Sc5Sb in #65, at 1 GPa; PBEsol; volume 22 Å³ per atom
HgZnSSe in #160; PET-MAD-S 1.6 (machine-learned potential); lowest optical phonon at the zone centre (negative if imaginary) 34.51 cm⁻¹